According to DFT-r2SCAN, Ga₄InAs₅ (space group I4̄m2) has a cell volume per atom of 23.8 Å³/atom. According to PET-OMat-S (machine-learned potential), V2Mn (space group I4/mmm) (-1.5% biaxial strain in the (110) plane) has a cell volume per atom of 12.1 Å³/atom. According to SevenNet-l3i5 (machine-learned potential), HfBi₂SrO₆ (space group R3) (6 GPa) has a cell volume per atom of 15.1 Å³/atom. According to DFT-PBEsol, Ga₃Sc₂YN₆ (space group P3̄m1) has a cell volume per atom of 10.8 Å³/atom.